Simulation summary

Within r2SCAN, the (111) surface of Cs2SnI6 (Fm-3m) (20.0 Å film) (remark: doubtful: it includes the strain energy of another functional's geometry) is found to have a γ_surf of 0.06 J/m^2.